Simulation summary

crystal  space group  theory  remark  magnetic moment [Bohr magnetons per atom]
Be₂SiO₄  I4̄  r2SCAN meta-GGA  -  0.00
ThRu2GeP  I4mm  r2SCAN meta-GGA  -  0.00
CsScInF7  Pmma  r2SCAN meta-GGA  -  0.00
Tm₂Ge₂O₇  C2/m  r2SCAN meta-GGA  4f moments left out  0.00
SmNiPdP₂  I4̄m2  r2SCAN meta-GGA  4f moments left out  0.00
TlBaBiF6  Cmcm  r2SCAN meta-GGA  -  0.00
PaRh3Be  Pm-3m  r2SCAN meta-GGA  -  0.00
Al₄Hf₃S₁₂  C2/m  r²SCAN+rVV10  -  0.00